Computed values

compound & space group & theory & remark & result \\
\hline
CaS$_2$O$_6$ & R3 & r²SCAN+rVV10 & - & S 3p electron count per atom (filled states) 1.7; S 3p-band center vs. VBM (occupied states) -6.49 eV; O 2p electron count per atom (filled states) 4.9; O 2p-band center vs. VBM (occupied states) -2.89 eV \\
Al$_5$Ag$_2$Ca & Immm & r²SCAN & - & average atomic basin volume of calcium from Bader analysis 14.8 Å^3; average atomic basin volume of silver from Bader analysis 30.7 Å^3; average atomic basin volume of aluminum from Bader analysis 15.3 Å^3 \\
Ta2VRu & Fm-3m & r²SCAN & - & theoretical electronic band gap E$_g$ with SOC included 0.00 eV \\
Zr5SnP2 & I4/mcm & r²SCAN & - & N(E$_F$) with SOC 0.79 per eV per atom \\
W$_4$Ta$_5$Ti & P4/mmm & r²SCAN & - & magnetic moment per atom 0.00 μB/atom \\
FeZr$_4$Si & P4/mcc & r²SCAN & - & DOS(E$_F$) 0.58 per eV per atom \\
CoNi$_2$Ge & P4/mmm & r²SCAN & - & volume per atom 11.3 Å³ per atom \\
Ba$_5$B$_4$TeO$_{14}$ & P4/mnc & r²SCAN & - & bandgap pressure coefficient α$_P$ 37.1 meV/GPa; theoretical dE_g/d ln V -2.82 eV; theoretical derivative of the smallest direct gap with respect to ln V -3.07 eV; bulk modulus under hydrostatic loading 75.9 GPa \\
C$_{13}$H$_6$Br$_2$ClN$_2$O$_3$Re & P$\bar{1}$ & r²SCAN+rVV10 & - & Re 5d electron count per atom (filled states) 5.7; Re 5d-band center vs. VBM (occupied states) -2.23 eV; C 2p electron count per atom (filled states) 2.5; C 2p-band center vs. VBM (occupied states) -5.51 eV; O 2p electron count per atom (filled states) 4.4; O 2p-band center vs. VBM (occupied states) -5.71 eV \\
ruarsite (RuAsS) & P2$_1$/c & r²SCAN & - & m$_h$ at 5° to [100] 0.98 m₀; effective mass of holes in the b direction 1.0 m₀; effective mass of holes at 5° to the ab-plane normal 1.9 m₀ \\
Ca$_4$P$_6$O$_{19}$ & P$\bar{1}$ & r²SCAN & - & effective electron mass at 16° to the [111] direction 0.51 m₀; effective electron mass at 19° to the [1$\bar{1}$0] direction 0.52 m₀; effective electron mass at 16° to the [11$\bar{1}$] direction 0.58 m₀ \\
InZr$_3$ & I4/mmm & r²SCAN & - & mean interband ε″ (800–2500 nm) 41 \\
Ca2Ga2Se2S3 & P-3m1 & r²SCAN+rVV10 & - & electron density-of-states effective mass 0.21 m₀; effective DOS N$_c$ (T = 300 K) 2.5e+18 cm⁻³; energy distance from the lowest conduction band to the next 0.47 eV; hole mass 1.4 m₀; m$_h$* (DOS) 2.6 m₀; effective valence band density of states (300 K) 1.1e+20 cm⁻³ \\
CaLaPtCu & Amm2 & r²SCAN & - & Cu 3d electron count per atom (filled states) 9.8; centre of gravity of the occupied Cu 3d states with respect to the Fermi energy -2.99 eV \\
ordered Mg$_{0.5}$Cd$_{0.5}$GeO$_3$ & C2/c & r²SCAN & - & mean atoms-in-molecules (AIM) charge on Mg 1.78 e; mean atoms-in-molecules (AIM) charge on Cd 1.36 e; mean atoms-in-molecules (AIM) charge on Ge 2.45 e; mean atoms-in-molecules (AIM) charge on O -1.34 e \\
TmCaTlBr$_6$ & P$\bar{3}$1c & r²SCAN+rVV10 & 4f levels left out & energy above the hull (EAH) 19 meV/atom; mass per unit volume 4.68 g/cm^3; energy of formation including the spin-orbit interaction -1.896 eV/atom \\
VFeTlS$_3$ & P2$_1$/m & r²SCAN & - & energy above the hull (EAH) 14 meV/atom; cohesion energy 4.22 eV/atom; mass per unit volume 5.37 g/cm^3; energy of formation including the spin-orbit interaction -0.810 eV/atom \\
LiCu$_2$BP$_2$O$_{10}$H$_2$ & P2$_1$2$_1$2$_1$ & r²SCAN+U & - & Cu 3d electron count per atom (filled states) 9.2; Cu 3d-band center vs. VBM (occupied states) -3.14 eV; H 1s electron count per atom (filled states) 0.3; H 1s-band center vs. VBM (occupied states) -6.94 eV; B 2p electron count per atom (filled states) 1.1; B 2p-band center vs. VBM (occupied states) -6.44 eV \\
Sc$_2$Sm$_2$BaO$_7$ & P4$_2$/mnm & r²SCAN & - & m$_e$* (∥ ab) 0.56 m₀; effective mass of electrons along the crystallographic c axis 20 m₀ \\
NpAc$_2$Cs$_2$Se$_6$ & C2/m & r²SCAN+rVV10 & - & Cs 5p electron count per atom (filled states) 6.0; Cs 5p-band center vs. VBM (occupied states) -7.99 eV; Ac 6d electron count per atom (filled states) 1.7; Ac 5f electron count per atom (filled states) 0.4; Ac 5f-band center vs. VBM (occupied states) -2.29 eV; Np 6d electron count per atom (filled states) 2.2 \\
Ni12AgSb3 & P4/mmm & r²SCAN & - & N(E$_F$) with SOC 0.50 per eV per atom \\
NpSrF$_6$ & Fm$\bar{3}$m & r²SCAN+U & - & volume per atom 24.2 Å³ per atom \\
NbOs$_3$K$_2$O$_{12}$ & C2 & r²SCAN & - & shortest Os–O bond length 1.84 Å; shortest Nb–O bond length 1.87 Å; shortest K–O bond length 2.78 Å \\
CsGaVF6 & P312 & r²SCAN+U shifted to the HSE06 gap & - & zero-frequency electronic refractive index 1.44; optical dielectric constant 2.07; refractive index at 589 nm 1.45; long-wavelength refractive-index anisotropy 0.004; Δn at 589 nm 0.004; Abbe no. 68 \\